Simulation summary

crystal, symmetry, case, method, calculated energy band gap [eV], expt.
zincite (zinc oxide), -, -, HSE06@PBE, 2.57, band gap 3.2 eV (300 K)
trigonal ZnMgSSe, P3m1, "(0001) plane strained biaxially by -1.5%, remaining dimensions unchanged", PBEsol, 1.70, -
tetragonal lead titanate (PbTiO₃), P4mm, at 12 GPa, PBEsol, 1.53, -
rhombohedral TiSiC₂, R3m, biaxially strained by +1.5% in the (0001) plane, GW (G0W0 from PBE), 1.84, -